{"compound": "VGaAl", "space_group": "Cmmm, No. 65", "method": "r2SCAN meta-GGA", "formation energy [eV per atom]": -0.22}